We ran transition-state theory on optB88-vdW//r²SCAN+rVV10 (no better than guessing on published processes) on the initial uptake of tetrakis(dimethylamido)molybdenum after the inhibitor butanethiol (100 Pa; a layer with a one-molecule gap in each cell wherever it stays) on bare TiN(100) vs. amorphous SiO₂ (4.1 OH nm⁻²) (precursor partial pressure 10 Pa) (remark: r2SCAN+rVV10 missed its lab check on sticking probabilities; first steps on ideal surfaces, not a film's selectivity; one patch of a glass that a learned potential made; the slab has a lower form; this approach missed its lab check on selectivity; uptake on SiO2 may be too high; uptake on TiN(100) is rough) and found that its log₁₀(r(TiN(100))/r(SiO₂)), T = 150 °C is -47.9, its log₁₀(r(TiN(100))/r(SiO₂)), T = 250 °C is -40.8 and its log₁₀(r(TiN(100))/r(SiO₂)), T = 350 °C is -36.0.